Simulation summary

## orthorhombic SrSiN2 (Cmce, #64)
HSE06 hybrid DFT results
mass density: 4.360 g/cm3
mean nearest-neighbor separation: 1.934 angstrom
cell parameter a: 5.488 angstrom
cell length b: 11.07 angstrom
c-axis length: 7.209 angstrom
average nearest-neighbor distance at the 6-coordinate Sr site: 2.755 angstrom